Computed values

## Fe4Co3Ni9 (P-4m2), Pd substituting for Ni (site 3 of 5), 11.1% Pd
r2SCAN+rVV10 results
density of electronic states g(E) within roughly 0.4 eV on either side of the Fermi level: 0.581 states/eV per atom
spin polarisation near the Fermi level: -51.48 %
net spin magnetisation per cell: 23.28 μB
largest atomic spin magnetic moment: 3.265 μB

## ordered Hf₃.₅Ti₀.₅C₃N (Cm), point defect P_N (site 2 of 2), site fraction 1/4
HSE03 results
density of electronic states g(E) within roughly 0.4 eV on either side of the Fermi level: 0.125 states/eV per atom

## Ir₃Ti₂Ca (P4/mmm)
r²SCAN results
density of electronic states g(E) within roughly 0.2 eV on either side of the Fermi level: 0.499 states/eV per atom

## Au2Cu8Si (C2/m)
SevenNet-l3i5 (machine-learned potential) results
isotropic shear modulus μ (Hill approximation): 24.53 GPa
polycrystalline Young's modulus (Hill): 69.55 GPa
νH: 0.418
polycrystalline longitudinal sound velocity: 4.021 km s⁻¹
shear sound speed (polycrystalline): 1.511 km s⁻¹
θD from the mean sound velocity: 216.7 K

## Bi₂PtSe (R-3m), point defect Cl_Se, site fraction 1/7
HSE results
density of electronic states g(E) within roughly 0.4 eV on either side of the Fermi level: 0.418 states/eV per atom

## Ag2SiTe3 (P21/c)
HSE results
calculated band gap: 1.04 eV

## YLu3Sc4In2N10 (C2)
HSE results
calculated band gap: 1.86 eV

## SnSb₃Te₆ (Cm), two-dimensional crystal, 1 monolayer
r2SCAN+SOC results
remark: doubtful: it includes the strain energy of another functional's geometry
ΔEf: -0.11 eV per atom

## W₄VTiN₆ (Pm), neutral point defect Cᵢ, supercell size: 24 atoms, reference: pure elements
HSE results
remark: doubtful: it includes the strain energy of another functional's geometry
formation energy E_f: 5.23 eV

## Pt2GaSi (P21/m)
HSE12s results
density of electronic states g(E) within roughly 0.4 eV on either side of the Fermi level: 0.183 states/eV per atom

## wurtzite ZnSe (P63mc), W substituting for Zn, 1 in 18
r²SCAN results
ΔE_sub: 5.00 eV

## PtHfSe₃Te (C2/m)
DFT-LDA results
remark: doubtful: it includes the strain energy of another functional's geometry
ΔEf: -0.71 eV per atom

## Al₉MoWTi (Fmm2), neutral point defect V_Al (next to 8 Al, 1 Mo, 1 Ti and 2 W), simulation box of 36 atoms
GGA-PBEsol results
density of electronic states g(E) within roughly 0.4 eV on either side of the Fermi level: 0.278 states/eV per atom

## Chevrel-phase Mo₆NpSe₈
GGA-PBEsol results
length of lattice vector a: 9.254 Å
cell parameter along the c axis: 11.85 Å
expt.: a = 9.45, c = 11.91 Å (rhombohedral, hexagonal axes)

## ilmenite NbLiO₃, point defect Ba_Nb, site fraction 1/8
r²SCAN results
net spin magnetisation per cell: 3 μB
largest atomic spin magnetic moment: 0.571 μB

## (100) ordered In₀.₂Ga₀.₈As₀.₂Sb₀.₈ surface (Imm2), 6.5-Å-thick slab
r2SCAN+SOC results
remark: doubtful: it includes the strain energy of another functional's geometry
γ_surf: 0.58 J m⁻²

## AlAuNiHf (P-3m1), neutral point defect V_Au, simulation box of 32 atoms
HSE results
density of electronic states g(E) within roughly 0.4 eV on either side of the Fermi level: 0.348 states/eV per atom

## CuBa₂Ge₃ (Fmmm), neutral point defect V_Ge (site 1 of 2), supercell size: 24 atoms, reference: pure elements
PET-OMAD-S (machine-learned potential) results
formation energy E_f: 1.99 eV

## AgInTiS3 (Cmcm)
r²SCAN results
ΔEf: -0.93 eV per atom

## ordered InSe₀.₈₇₅S₀.₁₂₅ (P3m1), neutral point defect S_Se (site 7 of 7), simulation box of 48 atoms
r2SCAN+D3(BJ) results
calculated largest gap near EF: 0.851 eV
calculated energy gap between occupied and unoccupied states: 0.851 eV

## ZnNi₂Sc₂, slab model of the (010) surface, about 8 Å thick, orientation given in the ordered crystal's axes, with platinum in place of the outermost nickel
optPBE-vdW results
net spin moment: 0.00 Bohr magnetons per atom

## RuTi₂B₂ (P4/mbm)
GGA-PBEsol results
ΔEf: -0.94 eV per atom

## Ga₂GeO₅ (Pnnm), point defect Be_Ge, site fraction 1/4
r²SCAN results
length of lattice vector a: 8.012 Å
lattice constant b: 8.285 Å
cell parameter along the c axis: 5.837 Å
mean distance between the dopant and its 4 nearest neighbours: 1.627 Å
ΔV/V (per-atom volumes): -1.449 %

## UNI (P4/nmm)
BEEF-vdW results
remark: doubtful
density of electronic states g(E) within roughly 0.2 eV on either side of the Fermi level: 1.312 states/eV per atom
spin polarisation near the Fermi level: 100 %